Q: What does r²SCAN give for ZrTaMo2 [Fm-3m] (on the lattice of ZrTaNb2)?
A: The λep is 1.015 and the electron mean free path (EMFP) at 300 K is 3.151 nm.